| formula | case | method | remark | nuclear quadrupole coupling constant C_Q of ¹⁷O [MHz] |
|---|---|---|---|---|
| non-crystalline InGaZnO₄ | O atom (bonded to 1 In, 2 Ga and 1 Zn at 1.83 to 2.15 Å), pristine structure from quench run 2 | LAK on r²SCAN geometries | such values missed their lab check; a learned potential made the glass | -2.57 |